Computed values

[r²SCAN] monoclinic CaFeTeO₆ [C2]: magnetic moment per atom = 0.00 Bohr magnetons per atom
[r2SCAN+rVV10] cubic K2SiH6 [Fm-3m]: magnetic moment per atom = 0.00 Bohr magnetons per atom
[r²SCAN] tetragonal SrAuSi₃ (strontium gold silicide) [I4mm]: magnetic moment per atom = 0.00 Bohr magnetons per atom
[r²SCAN] tetragonal Y₂SiTe [I4₁/amd]: magnetic moment per atom = 0.00 Bohr magnetons per atom
[HSE] orthorhombic Ca₂PtO₄ (calcium platinum oxide) [Cmmm]: magnetic moment per atom = 0.00 Bohr magnetons per atom
[r²SCAN] monoclinic CuGa₅S₈ (copper gallium sulfide) [C2]: magnetic moment per atom = 0.00 Bohr magnetons per atom
[r²SCAN] monoclinic intermetallic Dy₂RhGa₃ [Cm] (remark: 4f moments left out): magnetic moment per atom = 0.00 Bohr magnetons per atom
[r²SCAN] hexagonal V₃AlC₂ (vanadium aluminum carbide) [P6₃/mmc]: magnetic moment per atom = 0.00 Bohr magnetons per atom
[r²SCAN] chalcopyrite BeGeAs₂: magnetic moment per atom = 0.00 Bohr magnetons per atom
[r²SCAN] rhombohedral CdInSbTe [R3m]: magnetic moment per atom = 0.00 Bohr magnetons per atom
[r²SCAN] HfZr3 [P63/mmc]: magnetic moment per atom = 0.00 Bohr magnetons per atom
[r2SCAN+rVV10] tetragonal InGe₂Sb [I-42d]: magnetic moment per atom = 0.00 Bohr magnetons per atom
[r²SCAN] trigonal Ba₃MgRe₂O₉ (barium magnesium rhenium oxide) [P-3m1]: magnetic moment per atom = 0.00 Bohr magnetons per atom
[r²SCAN] tetragonal intermetallic NdCuAl₃ [I4mm] (remark: 4f moments left out): magnetic moment per atom = 0.00 Bohr magnetons per atom
[HSE] tetragonal LaAgOS [P4/nmm]: magnetic moment per atom = 0.00 Bohr magnetons per atom
[HSEsol] ZnTaO3 [P-1]: magnetic moment per atom = 0.00 Bohr magnetons per atom